[r²SCAN+rVV10] Si₂₈B₂₄N₅₄C₈H₁₀ model of amorphous SiBCN with 8 at.% hydrogen, one Xe atom, at one cell's lowest site, centred 3 Å from the nearest atom of the undisturbed glass, closest contact Xe to H 3.03 Å, at rest (remark: the glass is a bond-switching model): Bader charge of Xe = 0.02 e, largest displacement of an atom of the glass = 0.11 Å, strain energy of the glass = 0.03 eV